DFT results

Q: What does r2SCAN+rVV10 give for the reaction Cl* + H* → HCl(g) (recombinative desorption) at the two atoms of one dimer (Si-Cl and Sn-H) on H-terminated Si(001)-(2×1) except at the reaction site (2.36 nm² slab cell) (remark: this method missed its lab check on barriers)?
A: The barrier height is 2.02 eV, the reverse barrier from the adsorbed products is 0.02 eV and the energetic span of the reaction path, desorption included (largest rise from any state to a later one) is 2.33 eV.

Q: What does RPBE on rescaled PBEsol geometries give for a free-standing 1.73 nm thick (100) film of Co (Fm-3m) (10 atomic layers) (remark: not checked against measurements)?
A: The excess energy with respect to bulk at 0 K is 0.172 eV/atom and the effective surface energy γ_eff at 0 K (excess energy per nominal area) is 2.19 J m-2.

Q: What does r2SCAN meta-GGA give for a freestanding 3.1 nm (111) film of copper (No. 225) (15 monolayers, 300 K, transport along [1-21]) (remark: not checked against measurements)?
A: The ballistic conductance per width G/W at -0.2 eV relative to the Fermi level is 42.7 G₀/nm, the ballistic conductance per width G/W at -0.1 eV relative to the Fermi level is 43.0 G₀/nm, the ballistic conductance per width G/W at +0.1 eV relative to the Fermi level is 43.6 G₀/nm and the ballistic conductance per width G/W at +0.2 eV relative to the Fermi level is 43.6 G₀/nm.

Task: estimate the DLPNO-CCSD(T)/CBS//B3LYP-D4 plus ωB97M-V/SMD solvation result for the aqueous cleavage of the Si-Si bond of SiH(OSiH3)(SiH3)-SiH3 (a cluster model of silicon's native oxide) by water (associative mechanism, in pure water, 3 extra water molecules treated explicitly) (remark: this method missed its lab check; in ωB97M-V/SMD it lies below a neighboring minimum, so is no barrier from that side).
Answer: free energy of the hydrogen-transfer transition state TS2 with respect to the isolated reactants at 25 °C 97.7 kJ mol⁻¹

Task: estimate the r2SCAN+rVV10 result for the ligand transfer F* + Ga(CH3)3 → CH3* + GaF(CH3)2, which hands CH3 to a top Al atom (originally bonded to 3 O and 3 F) on fluorinated α-Al2O3 (0001) surface with an F coverage of 15.3 nm⁻² (lateral cell area of 1.37 nm²) (remark: not checked against measurements).
Answer: adsorption energy E_ads prior to reaction, with negative values for exothermic adsorption -0.40 eV

Q: What does HSE06 hybrid DFT give for oxygen vacancy with incorporated chlorine near the interface between amorphous HfO2 and the amorphous In2O3 beneath it (distance from interface 1 into the amorphous HfO2: 5.4 Å) (remark: one site in one model; a nearby site is lower; a lower state of another sort isn't counted; a lower structure may be missing; not checked against measurements)?
A: The ΔE of the passivation reaction with Cl2 molecules as reference, EF = midgap of a-In2O3 (ΔE < 0 exothermic) is -0.72 eV and the ΔE_pass for HCl → passivated defect + 1/2 H2, EF at midgap of a-In2O3 (negative = exothermic) is 0.26 eV.

Q: What does HSE06 ΔSCF give for an Al atom (bonded to 4 N at 1.89 to 1.91 Å; 5.8 Å into the Al0.25Ga0.75N from the interface at the metal face (0001) of Al0.25Ga0.75N) in a stack of Si3N4 on polar Al0.25Ga0.75N surfaces (remark: atoms' shifts narrowly missed their lab check; one small model of the interface; the frozen core made Al's shifts 12% off in test molecules)?
A: The Al 2p core-electron binding energy shift (ΔCEBE), with the Al0.25Ga0.75N interior average set to zero is -0.01 eV.

Q: What does r2SCAN+rVV10 give for wurtzite ZnO with Mg on 75% of the cation sites (stress-free, one quasi-random Mg36Zn12O48 cell)?
A: The mean net Bader charge of Mg is 1.73 e, the mean net Bader charge of Zn is 1.26 e and the mean net Bader charge of O is -1.61 e.

Task: estimate the r2SCAN + T-matrix and Boltzmann transport result for Fe_C in β-silicon carbide (1×10²⁰ defects per cm³, +1 charge state, spin 1/2, Fe relaxed to an interstitial-like position next to its vacated site, excluding scattering by free carriers) (remark: this method missed its lab check on dopants that give free carriers; the defect's scattering is probably a little low; leaves out scattering by the defect's spin or reorientation; may not be converged in the phonon mesh).
Answer: relative decrease in lattice thermal conductivity κL at 300 K 65 % and added lattice thermal resistivity Δ(1/κL) at 300 K 3.7 m K/kW

Task: estimate the r2SCAN+rVV10 result for a polar o-phase (Pca21) HfO2 (101) film with 8 layers of metal ions and vacuum on both sides (polar axis: c, biaxial strain: +1.5%, adsorbates: none) (remark: not checked against measurements).
Answer: energy of the equally strained parent crystal relative to the unstrained bulk monoclinic (P21/c) phase 63.3 meV per cation

Task: estimate the PBEsol on HSE06 geometries result for the (O_i–H_i) defect complex in IGZO (No. 10) (Ga and Zn ordered in rows, charge 0, spin 1/2, about C1 symmetry, nucleus: Zn with 5 O at 1.96 to 2.05 Å, 2.05 Å from the atom with the most spin) (remark: this charge is never the stable one; the isotropic part lacks core polarization).
Answer: ⁶⁷Zn isotropic hyperfine interaction A_iso -14.4 MHz and axial hyperfine parameter b(⁶⁷Zn) (where A∥ = a + 2b) 1.48 MHz

Q: What does r2SCAN+rVV10 give for a surface Ru atom (bonded to H and 9 Ru; level with the adsorbate-free surface's top heavy atom; one of 2 alike) beside reacted SiH2 (split into SiH (on Ru) and H (on Ru)) on clean Ru(0001) surface (adsorbed at an areal density of 0.99/nm²) (remark: other products may be lower)?
A: The bond distance R(Ru–H) is 1.96 angstrom, the smallest bond length d(Ru–Ru) is 2.58 angstrom and the Ru-Ru bond length (max) is 2.73 angstrom.

Q: What does rev-vdW-DF2 give for gaseous AlC7H19N2, the monomer of Al2(C7H17N2)2H4 (C7H17N2 has SMILES CN(C)CC(C)(C)C[NH-]) (from the crystal with space group P21/c, 2 formula units per primitive cell, hypothetical packing copied from the Ga analogue)?
A: The electric dipole moment is 4.51 D.

Q: What does ωB97M-V/C-PCM//B3LYP-D4 give for the aqueous cleavage of the Si-O bond of SiH3-OSiH3 (a cluster model of hydrogen silsesquioxane) by water (helped by H3PO4) (reactants plus 3 explicit H2O, etchant conc. 1 M, direct non-adduct route) (remark: this method missed its lab check)?
A: The largest free energy barrier at 25 °C measured from the reactants or any preceding minimum is 85.0 kJ mol⁻¹ and the log10 of the pseudo-first-order Eyring rate constant per bond in s⁻¹ at 25 °C and 1 mol/L etchant is -2.1.

Task: estimate the r2SCAN meta-GGA result for a Ga atom (neighbours O at 1.86, 1.88, 1.94, 1.97 and 2.25 Å; nearest metal Ga at 3.02 Å; 4.72 Å from the defect) at an O vacancy (charge +1; the missing O was bonded to 1 In and 2 Ga; nearest metals Ga at 1.7 Å, In at 1.9 Å, Ga at 2.3 Å, Ga at 3.2 Å and Ga at 3.4 Å) in amorphous oxide of In and Ga in the atomic ratio 1:5 (remark: a learned potential made the glass; this form is never the stable one in HSE06).
Answer: local s spin magnetization inside the PAW sphere 0.003 electrons, p-projected spin density integrated over the atomic PAW sphere 0.003 electrons and atomic d spin population ρd within the PAW radius 0.001 electrons

Task: estimate the B2GP-PLYP-D3(BJ)//ωB97X-D3(BJ) result for the gas-phase dissociative ionization e⁻ + SbH2(SMe) → SbH(SMe)⁺ + H + 2 e⁻ (remark: not checked against measurements).
Answer: Eth (thermochemical, 0 K) 9.92 eV

Q: What does HSE06 ΔSCF on r2SCAN geometries give for H_i in CuAu-I ordered In0.5Ga0.5As (No. 115) (In and Ga in alternate (001) planes (the real alloy is mostly random), charge +1, atom: In with 4 As at 2.61 to 2.65 Å, 4.2 Å from the defect) (remark: such values missed their lab check, which had only other elements; one k-point can split like atoms by about 0.3 eV)?
A: The In 3d core-level binding energy shift from the defect-free crystal is 0.26 eV.

Task: estimate the LAK with a full core hole on r2SCAN geometries result for an O atom (neighbours Ga at 1.85 Å (which has 4 O), Ga at 1.94 Å (4 O), Ga at 1.98 Å (4 O); 2.43 Å from the defect) at an O vacancy (charge +2; the missing O was bonded to 2 In and 1 Ga; nearest metals Ga at 2.0 Å, Ga at 2.4 Å, In at 2.4 Å, In at 3.0 Å and Ga at 3.0 Å) in amorphous In-Ga-Zn oxide (In:Ga:Zn = 1:3:2) (remark: such values missed their lab check; a learned potential made the glass; includes a lasting rearrangement of the glass).
Answer: O K-edge XANES onset shift (same atom, with defect minus without) 0.10 eV and O K-edge XAS centroid shift vs. the same atom in the defect-free structure -0.50 eV

Q: What does r2SCAN meta-GGA give for monoclinic HfO2, space group P21/c, doped with calcium (6.25% of cation sites) and containing 3.12% compensating oxygen vacancies (film constrained in plane to the (111) net of the polar phase, biaxially strained by +2%, own lowest-energy orientation, alloy modeled by one Hf30Ca2O62 SQS) (remark: not checked against measurements)?
A: The shortest axis of the pseudocubic unit cell is 4.986 angstrom, the intermediate edge length of the pseudocubic cell is 5.147 angstrom and the longest cell edge in the pseudocubic setting is 5.305 angstrom.

Q: What does r2SCAN meta-GGA give for PuNi3-type Ir3Y (r2SCAN-relaxed structure)?
A: The areal ballistic conductance for transport normal to the (0001) plane is 0.526 ×10¹⁵ S/m², the areal ballistic conductance for transport normal to the (10-10) plane is 0.487 ×10¹⁵ S/m², the areal ballistic conductance for transport normal to the (11-20) plane is 0.487 ×10¹⁵ S/m² and the areal ballistic conductance for transport normal to the (10-11) plane is 0.491 ×10¹⁵ S/m².

Q: What does r2SCAN meta-GGA give for the (N_O–C_O) defect complex in m-zirconium dioxide (most stable configuration of each charge state) (remark: not checked against measurements)?
A: The trace of the relaxation volume tensor for q = +2, EF at the VBM is 1.5 Å3 and the trace of the relaxation volume tensor for q = +2, EF at the CBM is 1.8 Å3.

Task: estimate the RPBE//r2SCAN+rVV10 result for the reaction N-H* + AlCl3 → N-AlCl2* + HCl (first ligand exchange) on AlN(10-10) with adsorbed NH2 (one per top Al) and H (one per top N) (0.93 nm² slab cell) (remark: not checked against measurements).
Answer: E_ads of the unreacted molecule (negative = bound) -0.85 eV, reaction energy from separated reactants to separated products -0.35 eV, best-site reaction energy including product desorption, from separated reactants to separated products (best of the sites found) -0.44 eV, reaction energy from separated reactants to adsorbed products, before desorption -0.92 eV and desorption energy E_des (gaseous product) 0.57 eV

Q: What does r2SCAN+rVV10 give for one H2O molecule in amorphous SiO2 of ordinary density, built by bond switching (at one cell's bottleneck, centred 2.47 Å from the nearest atom of the undisturbed glass, closest contact H to O 1.75 Å, at the transition state) (remark: the glass is a bond-switching model; a lower path may be missing)?
A: The highest harmonic vibrational wavenumber of the guest in the rigid glass is 3810 1/cm, the 2nd highest harmonic frequency of the guest (host atoms fixed) is 3730 1/cm, the guest harm. vib. freq. (3rd highest, glass fixed) is 1640 1/cm, the 4th largest harmonic wavenumber of the guest species with the host immobilized is 510 1/cm, the 5th largest harmonic wavenumber of the guest species with the host immobilized is 420 1/cm and the 6th largest harmonic wavenumber of the guest species with the host immobilized is 330 1/cm.

Task: estimate the PBE0-D3(BJ)//ωB97X-D3(BJ) result for the gas-phase ion-pair formation e⁻ + GaHCl2 → GaHCl⁺ + Cl⁻ + e⁻ (remark: not checked against measurements).
Answer: Eth (thermochemical, 0 K) 8.33 eV

Task: estimate the harmonic transition-state theory on RPBE//rev-vdW-DF2 result for the reaction HCN* → CH* + N* on Hf/N-terminated HfN(100) (remark: the program warned about an electronic state; a much lower path may exist).
Answer: log10 of the forward rate constant in s⁻¹ at 200 °C -16.2, log10 of the forward rate constant in s⁻¹ at 300 °C -11.1, log10 of the forward rate constant in s⁻¹ at 400 °C -7.6, common logarithm of the rate constant of the back reaction in s⁻¹ per site, at 300 °C and unit coverages 6.7 and log10 of the reaction probability per gas-surface collision at 300 °C -16.9

Q: What does r2SCAN meta-GGA give for the N-for-O substitution in amorphous Ga-Zn oxide with 5 Ga to every 1 Zn (at the position of a host O atom formerly bound to Ga (1.81 Å), Ga (1.87 Å) and Ga (1.96 Å)) (remark: a learned potential made the glass; not checked against measurements, and a related check on crystals missed; one site in one model)?
A: The charge-state transition level (+/-) referenced to the VBM is 0.74 eV.

Q: What does rev-vdW-DF2 on r2SCAN+rVV10 geometries give for the reaction Si-Si + HF → Si-F + H-Si of one molecule with one Si-Si bond in amorphous Si40O70 cell representing SiOₓ at x = 1.75 (lowest value found among bonds of this type) (remark: the same calculation in r2SCAN+rVV10 missed its lab check on reaction energies; the glass is a bond-switching model)?
A: The E(product) − E(empty glass) − E(free molecule) is -1.62 eV.

Task: estimate the HSE06 hybrid DFT result for Rh on Zn's site in wurtzite ZnO (P63mc) (net spin 2 μB at charge +1 and 3 μB at charge 0) (remark: a lower electronic state was found; one vibration describes it poorly; such values missed their lab check).
Answer: Huang–Rhys factor in charge state +1, starting from the geometry of charge state 0 30, energy of the effective phonon mode at charge +1, 1D configuration coordinate for the +1/0 transition 39 meV and energy of the effective phonon mode at charge 0, 1D configuration coordinate for the +1/0 transition 39 meV

Q: What does rev-vdW-DF2 give for Si adatom on bare TiN(111), Ti-terminated (remark: the program warned about an electronic state)?
A: The d_min(adatom–Ti) at the saddle point of the lowest-energy hopping path is 2.45 angstrom, the vertical distance above the clean surface's outermost atom at the saddle of the minimum-barrier hop is 1.90 angstrom, the Bader partial charge at the lowest-barrier hop's transition state is -0.94 e and the magnitude of the adatom's Hirshfeld spin moment at the transition state of the lowest-barrier hop is 0.01 μB.

Q: What does ωB97M-V//ωB97X-D3(BJ) give for the gas-phase reaction Fe(PF3)3⁻ → Fe(PF3)2 + PF3⁻ (remark: not checked against measurements; a ground state's spin is unsure)?
A: The dissociation energy at 0 K is 3.67 eV.

Q: What does r2SCAN+rVV10 give for V- and N-doped o-Hf0.5Zr0.5O2 (Pca2₁), V on 6.25% of cation sites and N on 3.12% of anion sites (stress-free, one SQS (Hf15Zr15V2O62N2), homogeneous switching, polar layers become spacers and spacers become polar) (remark: another path to the same state is lower)?
A: The saddle-point volume per cation site is 35.27 Å3 and the calculated Eg (at the transition state) is 2.70 eV.

Q: What does ωB97M-V//ωB97X-D3(BJ) give for the unimolecular decomposition of SF2(g) to SF(g) and F(g) (remark: not checked against measurements)?
A: The bond dissociation energy at 0 K is 3.89 eV.